Computed values

| crystal | space group | method | result |
|---|---|---|---|
| AcAuGa6 | P4/mmm | DFT-r2SCAN | mean Bader charge on actinium atoms 1.65 e; mean Bader charge on gold atoms -1.11 e; mean Bader charge on gallium atoms -0.09 e |
| K2VSe2S | P-1 | r²SCAN+rVV10 | mean Bader charge on potassium atoms 0.82 e; mean Bader charge on vanadium atoms 1.42 e; mean Bader charge on selenium atoms -1.02 e; mean Bader charge on sulfur atoms -1.03 e |
| Pd2Ag8Au | C2/m | DFT-r2SCAN | mean Bader charge on palladium atoms -0.20 e; mean Bader charge on silver atoms 0.09 e; mean Bader charge on gold atoms -0.34 e |
| Mg14MnVO16 | Pmmm | r²SCAN+U | mean Bader charge on magnesium atoms 1.74 e; mean Bader charge on manganese atoms 1.46 e; mean Bader charge on vanadium atoms 1.45 e; mean Bader charge on oxygen atoms -1.71 e |
| Y3(SeO3)4F | P6_3 | DFT-r2SCAN | mean Bader charge on yttrium atoms 2.34 e; mean Bader charge on selenium atoms 2.11 e; mean Bader charge on oxygen atoms -1.22 e; mean Bader charge on fluorine atoms -0.83 e |
| Mg3Ag4In2 | P-3m1 | DFT-r2SCAN | mean Bader charge on magnesium atoms 1.55 e; mean Bader charge on silver atoms -1.00 e; mean Bader charge on indium atoms -0.33 e |
| Tl2CeCl6 | P2_1/c | r²SCAN+rVV10 | mean Bader charge on thallium atoms 0.78 e; mean Bader charge on cerium atoms 2.18 e; mean Bader charge on chlorine atoms -0.62 e |
| TaNb2Sn | P4_2/mmc | DFT-r2SCAN | mean Bader charge on tantalum atoms 0.24 e; mean Bader charge on niobium atoms 0.35 e; mean Bader charge on tin atoms -0.94 e |
| Y6Au2TeSe3 | C2/m | r²SCAN+rVV10 | mean Bader charge on yttrium atoms 1.74 e; mean Bader charge on gold atoms -2.13 e; mean Bader charge on tellurium atoms -1.49 e; mean Bader charge on selenium atoms -1.57 e |
| La2AuAl7 | P-4m2 | DFT-r2SCAN | mean Bader charge on lanthanum atoms 1.38 e; mean Bader charge on gold atoms -2.28 e; mean Bader charge on aluminum atoms -0.07 e |
| ZrTiSi2 | Pmn2_1 | DFT-r2SCAN | mean Bader charge on zirconium atoms 1.35 e; mean Bader charge on titanium atoms 1.24 e; mean Bader charge on silicon atoms -1.29 e |
| OsAsTe | P21/c | DFT-r2SCAN | mean Bader charge on osmium atoms -0.09 e; mean Bader charge on arsenic atoms -0.01 e; mean Bader charge on tellurium atoms 0.10 e |
| Mg3PN | P4/mbm | DFT-r2SCAN | mean Bader charge on magnesium atoms 1.67 e; mean Bader charge on phosphorus atoms -2.48 e; mean Bader charge on nitrogen atoms -2.53 e |
| LaCmO2Cl2 | P4mm | DFT-r2SCAN | mean Bader charge on lanthanum atoms 2.13 e; mean net Bader charge per curium atom 2.10 e; mean Bader charge on oxygen atoms -1.33 e; mean Bader charge on chlorine atoms -0.78 e |
| CaAu4Si2 | Cmmm | DFT-r2SCAN | mean Bader charge on calcium atoms 1.46 e; mean Bader charge on gold atoms -0.64 e; mean Bader charge on silicon atoms 0.54 e |
| TiPdPtGa | F-43m | DFT-r2SCAN | mean Bader charge on titanium atoms 1.58 e; mean Bader charge on palladium atoms -0.69 e; mean Bader charge on platinum atoms -1.37 e; mean Bader charge on gallium atoms 0.49 e |
| Sn(SCN)F | Pnma | r²SCAN+rVV10 | mean Bader charge on tin atoms 1.51 e; mean Bader charge on carbon atoms 0.55 e; mean Bader charge on nitrogen atoms -1.46 e; mean Bader charge on sulfur atoms 0.20 e; mean Bader charge on fluorine atoms -0.80 e |
| Ti4BC2 | Cmcm | DFT-r2SCAN | mean Bader charge on titanium atoms 1.50 e; mean Bader charge on boron atoms -1.94 e; mean Bader charge on carbon atoms -2.03 e |
| SrFe2(P2O7)2 | P-1 | r²SCAN+U | mean Bader charge on strontium atoms 1.73 e; mean Bader charge on iron atoms 2.07 e; mean Bader charge on phosphorus atoms 3.89 e; mean Bader charge on oxygen atoms -1.53 e |
| Sc6CP2Se3 | C2/m | DFT-r2SCAN | mean Bader charge on scandium atoms 1.69 e; mean Bader charge on carbon atoms -2.27 e; mean Bader charge on phosphorus atoms -1.86 e; mean Bader charge on selenium atoms -1.38 e |
| Li3Ta3TeO12 | P1 | DFT-r2SCAN | mean Bader charge on lithium atoms 0.91 e; mean Bader charge on tantalum atoms 3.06 e; mean Bader charge on tellurium atoms 3.53 e; mean Bader charge on oxygen atoms -1.29 e |
| Y2IrCu3Ge4 | P-4m2 | DFT-r2SCAN | mean Bader charge on yttrium atoms 1.74 e; mean Bader charge on iridium atoms -1.19 e; mean Bader charge on copper atoms -0.31 e; mean Bader charge on germanium atoms -0.34 e |
| YZnAl | Pnma | DFT-r2SCAN | mean Bader charge on yttrium atoms 1.54 e; mean Bader charge on zinc atoms -1.46 e; mean Bader charge on aluminum atoms -0.08 e |
| LaPd2Sn | P6_3/mmc | DFT-r2SCAN | mean Bader charge on lanthanum atoms 1.59 e; mean Bader charge on palladium atoms -0.82 e; mean Bader charge on tin atoms 0.05 e |
| C8H6O4 | P2_1/c | r²SCAN+rVV10 | mean Bader charge on carbon atoms 0.49 e; mean Bader charge on hydrogen atoms 0.10 e; mean Bader charge on oxygen atoms -1.12 e |
| LaCoN | P4_2/mmc | DFT-r2SCAN | mean Bader charge on lanthanum atoms 1.61 e; mean Bader charge on cobalt atoms -0.02 e; mean Bader charge on nitrogen atoms -1.59 e |
| Na2AgPuBr6 | P2_1/c | r²SCAN+U | mean Bader charge on sodium atoms 0.89 e; mean Bader charge on silver atoms 0.56 e; mean Bader charge on plutonium atoms 1.93 e; mean Bader charge on bromine atoms -0.71 e |
| Pd4AuSb | C2/m | DFT-r2SCAN | mean Bader charge on palladium atoms -0.11 e; mean Bader charge on gold atoms -0.23 e; mean Bader charge on antimony atoms 0.66 e |
| VMn2Co3 | Cmmm | DFT-r2SCAN | mean Bader charge on vanadium atoms 1.03 e; mean Bader charge on manganese atoms 0.44 e; mean Bader charge on cobalt atoms -0.63 e |
| LaYSe2 | R-3m | r²SCAN+rVV10 | mean Bader charge on lanthanum atoms 1.45 e; mean Bader charge on yttrium atoms 1.75 e; mean Bader charge on selenium atoms -1.60 e |
| ScW2 | Fd-3m | DFT-r2SCAN | mean Bader charge on scandium atoms 1.56 e; mean Bader charge on tungsten atoms -0.78 e |
| LaYMg4 | F-43m | DFT-r2SCAN | mean Bader charge on lanthanum atoms 0.80 e; mean Bader charge on yttrium atoms 1.09 e; mean Bader charge on magnesium atoms -0.47 e |